Simulation summary

| Crystal | Symmetry | System | Functional | Surface energy [J/m2] | measured |
|---|---|---|---|---|---|
| O2Zr | P4_2/nmc | (001) surface plane | r2SCAN+rVV10 | 1.66 | O2Zr (tetragonal, P42/nmc): mean surface energy = 0.9 J/m² (powder, nanostructure, surface enthalpy, nanocrystalline, area from XRD crystallite size, oxide melt solution calorimetry) |